First-principles data

pristine ruthenium (0001) substrate, surface Ru atom (bonded to 9 Ru, and to 2 C of the adsorbate; 0.1 Å above the adsorbate-free surface's top heavy atom; one of 2 alike) beside intact adsorbed HfCp2Me2, adsorption density 0.99 nm⁻² by r²SCAN ΔSCF on r²SCAN+rVV10 geometries (remark: its lab check passed, but had no case like this; at best metastable, as a reacted form is lower) -> BE(Ru 3d5/2) relative to the Fermi edge with single-line experimental calibration 279.64 eV, binding energy offset of the ruthenium 3d5/2 photoemission peak from the substrate's own peak -0.35 eV, initial-state term of ΔE$_B$(Ru 3d5/2) relative to the substrate line -0.36 eV, final-state component of the Ru 3d5/2 CLS (referenced to the substrate line) 0.01 eV